compound & space group & functional & remark & CBM effective mass [m_0] \\
\hline
RbYSeTe & R3m & TASK & - & 0.59 \\
Cd$_3$Zn$_3$S$_5$Se & P3m1 & r2SCAN+D3(BJ) & - & 0.16 \\
Ag5BiF8 & C2/m & DFT-r2SCAN & - & 1.42 \\
MgSnN$_2$ & I4$_1$/amd & WC & doubtful & 0.18 \\
In$_5$GaAl$_2$O$_{12}$ & P1 & DFT (LDA) & - & 0.22 \\
Rb$_2$TiCl$_4$Br$_2$ & I4/mmm & DFT-PBEsol & doubtful & 1.98 \\
Li2AgIrCl6 & P-3m1 & DFT (LDA) & - & 1.20 \\
Fr2Na3I2Cl3 & Cm & DFT-r2SCAN & - & 0.35 \\
Cs$_2$MgPbSe$_2$S$_2$ & C2 & r2SCAN+SOC & doubtful & 1.45 \\
ZnBe$_4$S$_2$Se$_3$ & Imm2 & DFT-r2SCAN & - & 0.44 \\
Al$_8$P$_3$As$_4$Sb & Pm & DFT-PBEsol & - & 0.30 \\
ScIn3S6 & R3 & r2SCAN+D3(BJ) & doubtful & 0.49 \\